First-principles data

crystal; symmetry; functional; result
NiPt₂Au; P4/mmm, tetragonal; r2SCAN meta-GGA; "average net Bader charge per Ni atom 0.52 e; average net Bader charge per Pt atom -0.27 e; average net Bader charge per Au atom 0.01 e"
BaLaPd₄; F4̄3m, cubic; r2SCAN meta-GGA; heat of formation -0.69 eV/atom
Sc₃Co₂Si₇; Cmmm, orthorhombic; r2SCAN meta-GGA; "reflectance at 450 nm 51 %; reflectance at 550 nm 53 %; reflectance at 633 nm 57 %; reflectance at 650 nm 56 %"
Mg₂SbS; R3̄m, rhombohedral; r2SCAN meta-GGA; "EFG Vzz (Mg) -0.54 ×10²¹ V/m²; asymmetry parameter η of the Mg EFG tensor 0.00; absolute value of eQV_zz/h at the magnesium nucleus 2.61 MHz; highest pure quadrupole resonance frequency of magnesium 0.782 MHz; EFG Vzz (Sb) -22.3 ×10²¹ V/m²; asymmetry parameter η of the Sb EFG tensor 0.00"
PKU-5 (Al4B6O15); -; r2SCAN meta-GGA; "me* (DOS) 0.61 mₑ; electron effective density of states (Nc) at 300 K 1.2e+19 cm^-3; ΔE to next CB 0.83 eV; effective hole mass 4.9 mₑ; m*_DOS,h 7.8 mₑ; effective valence band density of states (300 K) 5.4e+20 cm^-3"
Na₃ScMo₂O₆; C2/m, monoclinic; r²SCAN+U; heat of formation -2.39 eV/atom
LaIr2GeAs; P4/nmm; r2SCAN meta-GGA; "per-atom electron population of the occupied La(5d) states 2.2; normalized first moment of the occupied La 5d projected density of states about EF -3.02 eV; per-atom electron population of the occupied La(4f) states 0.2; normalized first moment of the occupied La 4f projected density of states about EF -2.06 eV; per-atom electron population of the occupied Ir(5d) states 8.0; normalized first moment of the occupied Ir 5d projected density of states about EF -3.14 eV"
YbZnN; P4/nmm, tetragonal; r2SCAN meta-GGA; volume per atom 14.3 Å³/atom